Simulation summary

| compound | space group | method | computed smallest valence-to-conduction band gap at the same k-point [eV] | measured |
|---|---|---|---|---|
| wurtzite beryllium selenide | P6_3mc | HSE06@PBE | 5.027 | BeSe (zincblende, F-43m): smallest direct gap = 5.5 eV (direct gap at zone centre) |